Simulation summary

- alpha-chromium, Cu_Cr, 1 out of 32: hybrid DFT (HSE06) density of states within about 0.4 eV of the Fermi level 0.446 states/eV per atom
- Ag2Zn2TeO6 [C2/m], (010) slab, t_film = 13.8 Å: DFT (LDA) electron affinity 4.65 eV
- VB3 [R-3m], (11-20) surface, 4.4 Å film: DFT (r2SCAN) surface energy 3.22 J/m2
- Ca2Cu4SiGe [P-3m1], Zn_Cu (next to 3 Cu and 3 Si), 1 out of 16: DFT (r2SCAN) lattice constant a 4.114 Å, lattice constant c 9.897 Å, mean distance from the doped site to its 6 nearest neighbours 2.561 Å, change in volume per atom 0.300 %
- Na2TaVSe4 [P-6m2]: DFT (PBEsol) lowest optical phonon at the zone centre (negative if imaginary) 38.23 cm⁻¹
- UBi2O6 [P-3m1]: DFT (r2SCAN) computed smallest direct gap 2.019 eV
- Na2LiTlCl6 [R3]: MS-B86bl computed gap between filled and empty levels 3.042 eV
- NiAgCu2Al6 [P3m1], (11-20) slab, t_film = 8.3 Å: DFT (LDA) density of states within about 0.2 eV of the Fermi level 0.259 states/eV per atom